LAK on r2SCAN geometries gives an O atom (bonded to 3 In and 1 Zn; 2.68 Å from the defect) (the lower in coupling of 2 such) at an O vacancy holding two H (charge 0; as two H on metals; the missing O was bonded to 4 In; nearest metals In at 1.9 Å, In at 2.1 Å, In at 2.4 Å, In at 2.6 Å and In at 3.4 Å) in In-Zn-O in the amorphous phase (In:Zn at. ratio 2:1) (remark: such values missed their lab check; a learned potential made the glass; the sign means little, as η is near 1) a C_Q (e²qQ/h) of ¹⁷O of -2.51 MHz.
DFT (r2SCAN) gives an O atom (bonded to 4 Zn; 3.09 Å from the defect) at interstitial H (charge -1; as H on metal; nearest metals Zn at 1.9 Å, In at 1.9 Å, Zn at 2.2 Å, Zn at 2.5 Å and Zn at 3.2 Å) in amorphous multicomponent oxide with In, Ga and Zn cations in a mole ratio of 1:1:4 (remark: not checked against measurements; a learned potential made the glass; usually not the lowest form at this charge; includes a lasting rearrangement of the glass; without the cell's charged background, about 0.2 eV higher per unit of positive charge; with the core hole its sign may differ) an initial-state ΔBE(O 1s) vs. the O mean in the defect-free film of -0.24 eV and an O 1s binding energy shift without final-state effects, relative to the same atom in the absence of the defect of -0.10 eV.
r2SCAN molecular dynamics gives the recoil ejection of SiH from the surface of β-Si₃N₄ (0001) face with 6.0 Si–H/nm² plus 6.0 NH/nm² (surface-normal impulse toward the vacuum on all of SiH, linked to the slab by 3 Si–N bonds, its Si located 1.16 Å below the uppermost atom, 1.50 nm² cell at 0 K) (remark: not checked against measurements) an estimated residual outward kinetic energy of Si(NH) after escape, for a recoil energy of 20.45 eV of 0.73 eV and an estimated residual outward kinetic energy of SiH after escape, for a recoil energy of 23.57 eV of 5.22 eV.
r2SCAN+rVV10//rev-vdW-DF2 gives the reaction CH3CH2I* → CH3CHI* + H* on Mo(110) precovered with 2.7 CH2CHCH2 per nm² (1.12 nm² cell) (remark: the same calculation in rev-vdW-DF2 missed its lab check on clean surfaces' barriers; the barrier may be too high, as the path starts above the reactants' lowest state; a reactant or product has no intact minimum; further bonds break past the saddle) an activation energy from the adsorbed reactant of 0.86 eV.
r2SCAN on HSE06 geometries predicts that Ga on As's site next to interstitial H in zinc-blende GaAs (F-43m) (charge 0, spin 1/2, about Cs symmetry) has a sum of As atomic spin populations of 0.41 electrons, a sum of Ga atomic spin populations of 0.55 electrons and a sum of H atomic spin populations of 0.04 electrons.
RPBE predicts that WSi₂ (I4/mmm) (C11b crystal, stretched in the [111] direction, cell otherwise free to relax) has a true tensile stress σ at ε = 1% of 4.57 GPa, a true tensile stress σ at ε = 2.5% of 10.8 GPa, a true tensile stress σ at ε = 5% of 19.2 GPa, a true tensile stress σ at ε = 7.5% of 25.7 GPa and a true tensile stress σ at ε = 10% of 30.6 GPa.
DFT (r2SCAN) predicts that the N_O defect near the Al₂O₃-on-Al₀.₂₅Ga₀.₇₅N(0001) interface (Ga-face (0001) Al₀.₂₅Ga₀.₇₅N/amorphous Al₂O₃ interface 1, 1.0 Å on the a-Al₂O₃ side, bonded to 2 Al + 1 Ga) (remark: one site in one model; shallow levels aren't counted; a nearby site is lower; a lower state of another sort isn't counted; includes a wider rearrangement of the stack) has an equilibrium charge state with EF = E_VBM of Al₀.₂₅Ga₀.₇₅N of 3 e and a most stable defect charge when the Fermi energy is at the bottom of the Al₀.₂₅Ga₀.₇₅N conduction band of -1 e.
LAK on r2SCAN geometries predicts that crystalline BP (F-43m) containing 6.25 Si_B impurities per hundred B sites (2.7×10²¹ cm⁻³) (without spin-orbit coupling, periodic arrangement of neutral dopant atoms, undoped bulk r2SCAN cell dimensions) (remark: the same calculation in HSE06 missed its lab check) has a calculated doped-minus-undoped band gap difference using the host-like band edges of -0.131 eV.
DFT (r2SCAN) predicts that Co substituting for Ru at the Σ9 (221)[1-10] symmetric tilt grain boundary in CsCl-type RuAl (substituting on the most compressed Ru site, one solute atom per 0.80 nm²) (remark: not checked against measurements) has a segregation energy relative to a substitutional site in bulk RuAl (negative = favorable segregation) of -0.08 eV.
rev-vdW-DF2 gives the dissociation of adsorbed (CH₃)₃CNH₂ into adsorbed CH₃C(CH₂)(CH₃)NH₂ and H on Ru(0001) with 1.3 preadsorbed ethylbenzene molecules per nm² (1.59 nm² cell, PhEt: ethylbenzene) (remark: this method missed its lab check on clean surfaces' barriers; any barrier to entering the layer is left out) a transition-state energy relative to the gas-phase reactant of -0.52 eV.
DFT (r2SCAN) gives Zn_C in Mo₂C (Pbcn) (remark: not checked against measurements) a Zn impurity formation energy, referenced to bulk Zn and diamond of 4.80 eV.
r2SCAN+rVV10 with HSE06 band edges predicts that Cᵢ in Bi₃SbTe₆ (R-3m) (chemically ordered alloy) (remark: a lower state may be missing; a charge may not be stable; a further charge may be stable; this method missed its lab check) has a maximum stable charge state, q_max of 4 e.
transition-state theory on RPBE with PBEsol's prefactor gives an isolated Ag atom adsorbed at the B-type ledge of Zr(0001) (triangular microfacet geometry) (remark: the same calculation in r2SCAN+rVV10 missed its lab check on barriers; the program warned about an electronic state; the slab's magnetism may be an artefact) a single-path hop rate of a step-attached adatom along the step foot at 25 °C of 2.1e+07 s⁻¹, a single-path hop rate of a step-attached adatom along the step foot at 100 °C of 1.9e+08 s⁻¹, a single-path hop rate of a step-attached adatom along the step foot at 250 °C of 2.3e+09 s⁻¹ and a single-path hop rate of a step-attached adatom along the step foot at 400 °C of 9.3e+09 s⁻¹.
DFT (r2SCAN) predicts that an O vacancy with added NH near the interface of monoclinic HfO2(001) on amorphous SiO2 (6.2 Å into the amorphous SiO2 from interface 1) (remark: one site in one model; includes a wider rearrangement of the stack; not checked against measurements) has a binding energy (positive if bound) relative to a free NH radical (Fermi level at the VBM of monoclinic HfO2) of 2.98 eV.
DD-PBE0 gives H_i defect in amorphous Sn-Zn oxide, cation ratio Sn:Zn = 1:1 (realization no. 3 of the 155-atom cell, electron chemical potential at the CBM, atomic reference ½H₂) (remark: a learned potential made the glass; not checked against measurements; includes a lasting rearrangement of the glass) a minimum E_form over sites (q = -1, hydroxyl next to 2 trapped electrons) of -0.88 eV.
LAK with a full core hole on r2SCAN geometries predicts that an O atom (neighbours In at 2.11 Å (which has 6 O), In at 2.13 Å (6 O), In at 2.20 Å (5 O), In at 2.35 Å (6 O); 2.3 Å from the defect) at an O vacancy (charge +2; the missing O was bonded to 4 In; nearest metals In at 2.1 Å, In at 2.3 Å, In at 2.6 Å, In at 2.7 Å and In at 3.3 Å) in amorphous In2O3 (1 eV broadening, energy scale calibrated to ZnO's measured peak) (remark: such values missed their lab check; a learned potential made the glass) has an onset energy of the oxygen K-edge NEXAFS spectrum at the 0.25 Mb level of 531.39 eV, an O K-edge XAS centroid (528–548 eV) of 538.40 eV, an O K-edge XAS peak position (1st of 4 peaks) of 533.7 eV, an O K-edge absorption peak energy (2nd of 4 peaks) of 538.0 eV, an O K-edge absorption peak energy (3rd of 4 peaks) of 540.1 eV and an O K-edge NEXAFS peak position (4th of 4) of 543.5 eV.
ωB97M-V/C-PCM//B3LYP-D4 predicts that the aqueous oxidation of the In-As bond of In(OH)2(H2O)-AsH2 (a cluster model of InAs) by H2O2 with H3O⁺ (3 further explicit waters, etchant at 1 mol/L, its parts already together, multistep oxidation) (remark: this method missed its lab check; B3LYP-D4 and ωB97M-V disagree, so the saddle may be misplaced; probably too high, as this functional overestimates saddles with a long O-O bond; the metal has fewer neighbors than in many solids, so may react far more easily than its film; the metal may hold too few waters; ωB97M-V's barriers on metals are below measured ones) has a Gibbs free energy barrier at 25 °C (largest rise from the reactants or any preceding minimum) of 113.0 kJ/mol and a log10 of the per-bond transition state theory rate in s⁻¹ at 25 °C with 1 M preformed etchant complex of -7.0.
PBEsol on HSE06 geometries gives Rh on Si's site in 4H-SiC (P63mc) (4H polytype, charge 0, spin 1/2, on the hexagonal site of Si, about Cs symmetry, nucleus: Si with 4 C at 1.87 to 1.89 Å, 3.12 Å from the atom with the most spin, mean of 2 alike) (remark: the isotropic part lacks core polarization) an A_iso(²⁹Si) of -21.9 MHz and a silicon-29 dipolar hyperfine coupling constant (A∥ − A_iso)/2 of -1.30 MHz.
DFT-LDA predicts that cubic rocksalt (B1) ZnO doped with gallium on 4.17% of the cation sites, charge-balanced by vacancies on 2.08% of the cation sites (0 GPa, Zn₄₅Ga₂O₄₈ quasirandom supercell, single configuration) has an a of 4.209 Å.
hybrid DFT (HSE06) predicts that an O vacancy near the interfaces of ZrO₂ over SiO₂ on Si(001) (second SiO₂/ZrO₂ interface (3), 0.4 Å into the amorphous SiO₂, mixed site with 1 Si and 2 Zr bonds) (remark: one site in one model; this method missed its lab check) has an isotropic Zr-91 hyperfine coupling constant of the atom with the largest spin density, charge state +1 of 50.7 MHz.
HSE06 ΔSCF on r2SCAN+rVV10 geometries predicts that a Zn atom (in CH3Zn; bonded to C, and to Ge of the surface) of reacted ZnMe2 (split into CH3Zn (on Ge) and CH3 (on Si)) on Si₀.₅Ge₀.₅(100)(2×1) surface with one hydrogen atom bonded to each end of every dimer (adsorbed at a surface density of 0.82 × 10¹⁴ per cm²) (remark: not checked against measurements; one random arrangement of the alloy; other products may be lower) has a core-level Zn 2p3/2 binding-energy shift (relative to Zn bonded to 2 C in gaseous ZnMe2) of -1.36 eV.
r2SCAN+rVV10//rev-vdW-DF2 gives the elementary step IrCl₃* → IrCl₂* + Cl* on the I-precovered (8.3 per nm²) Si-terminated IrSi(011) surface, axes b < a < c (periodic surface cell of 1.57 square nanometres) (remark: the same calculation in rev-vdW-DF2 missed its lab check on clean surfaces' barriers; the layer rearranges into a higher form than its reference, and a lower one may exist; any barrier to entering the layer is left out; only an estimate, as no saddle converged) a transition-state energy relative to the gas-phase reactant of -2.36 eV.
ωB97M-V//ωB97X-D3(BJ) gives the vapor-phase conversion of TiHI₃ and SiH₄ into TiH₂I₂ and SiH₃I by exchange of ligands an Eckart tunnelling correction κ for the highest-energy TS at 100 °C of 1, an Eckart tunnelling correction κ for the highest-energy TS at 200 °C of 1, an Eckart tunnelling correction κ for the highest-energy TS at 300 °C of 1 and an Eckart tunnelling correction κ for the highest-energy TS at 400 °C of 1.
LAK on r2SCAN geometries gives a Ga atom (bonded to 4 O; 3.95 Å from the defect) at an O vacancy (charge +2; the missing O was bonded to 1 In and 2 Ga; nearest metals Ga at 1.8 Å, In at 1.9 Å, Ga at 2.9 Å, Ga at 3.2 Å and In at 3.7 Å) in amorphous In-Ga oxide (In:Ga = 1:1) (remark: such values missed their lab check; a learned potential made the glass) a ⁷¹Ga quadrupole coupling C_Q (eQV_zz/h) of -11.6 MHz.
r2SCAN+rVV10 predicts that an unsupported (111) thin film of fluorite-structured CeO₂ (Fm-3m) with 6 cation layers (2 La_Ce and 1 V_O in a bare 1×2 cell of 102 Å², dopants in the first subsurface cation layer) (remark: not checked against measurements) has a solution energy (taking up hexagonal La2O3 and giving off fluorite CeO2) of 0.069 eV per La and a vacuum-level step change ΔΔE_vac (doped minus undoped, dopant side minus opposite side) of -0.43 eV.
DFT (r2SCAN) gives Mg/Ge co-substituted GaN in the layered hexagonal phase, kept flat, with cation-site fractions of 16.7% and 16.7%, respectively (0 GPa, Ga₃₂Mg₈Ge₈N₄₈ quasirandom supercell, single configuration) (remark: not checked against measurements) a ΔE relative to wurtzite of 416.7 meV per formula unit.
ωB97X-D3(BJ) predicts that an intermediate of the gas-phase ligand exchange NiCp(NO) + Al(CH3)3 → Ni(CH3)(NO) + Al(CH3)2Cp (singlet, with both the old and the new bonds) (remark: spin-contaminated) has a Ni–C distance (bond broken in the reaction) of 2.20 Å, a bond order (Mayer) of the Ni–C bond broken on going from reactants to products of 1.46, an Al–C distance (bond broken in the reaction) of 2.06 Å, a bond order (Mayer) of the Al–C bond broken on going from reactants to products of 0.70, a Ni-C internuclear distance for the bond formed in going from reactants to products of 2.18 Å and a bond order (Mayer) of the Ni–C bond formed on going from reactants to products of 0.43.
TASK gives Sb on Si's site with added H near the interface of nitrided SiO2 on the polar faces of 4H-SiC (interface 1 of nitrided SiO₂ on Si-face 4H-SiC (0001), 3.1 Å into the 4H-SiC) (remark: one site in one model; a metastable level in HSE06; its depth differs with its charge; the same calculation in HSE06 missed its lab check) a (+2/+1) charge transition level above the VBM of 4H-SiC of 0.66 eV and a (+1/0) charge transition level above the VBM of 4H-SiC of 0.59 eV.
BEEF-vdW on rev-vdW-DF2 geometries gives an ordered monolayer of the alcohol C12H26O (R-OH → RO* + H*, R = dodecyl, H* on a surface anion) on bare wurtzite ZnO(10-10) (2.98 molecules/nm², 1 per cell) (remark: this kind of calculation missed its lab check; such changes were mostly too negative) a ΔΦ (vacuum level shift, no band bending) of -0.67 eV.
PBEsol ΔSCF on r2SCAN+rVV10 geometries predicts that a Sb atom (in C6H18BiClSbSi2; bonded to 2 Si and Bi) of the adsorbed product of the step O-BiCl2* + Sb(SiMe3)3 → O-BiCl(Sb(SiMe3)2)* + SiMe3Cl (earlier: BiCl3 binds at O-H and loses Cl as HCl) on α-cristobalite SiO₂(101) slab with single (Q3) silanols at a coverage of 4.9 nm⁻² (adsorbed at a surface density of 0.61 × 10¹⁴ per cm²) (remark: not checked against measurements; the product may have lower forms; less sure, as electrons probably drifted into a level that the hole pulls down) has a core-level Sb 3d5/2 binding-energy shift (relative to Sb bonded to 3 Si in gaseous Sb(SiMe3)3) of 0.18 eV.
hybrid DFT (HSE06) gives a vacancy of O in θ-Al2O3 (C2/m) (on the O site with 3 Al neighbours at a mean 1.83 Å, net spin 0 μB at charge +2 and 1 μB at charge +1) (remark: one charge is never the lowest (negative U)) a (+2/+1) level relative to the valence band maximum of 3.64 eV and a (+2/+1) level's depth below the conduction band minimum of 2.93 eV.
r2SCAN-D4//ωB97X-D3(BJ) gives an intermediate of the gas-phase ligand exchange Ru(MeCp)2 + AlCl3 → Ru(MeCp)Cl + Al(MeCp)Cl2 (spin singlet, original and newly formed bonds coexisting) (remark: not checked against measurements) a 298 K enthalpy referenced to the isolated reactants of 57.0 kJ/mol.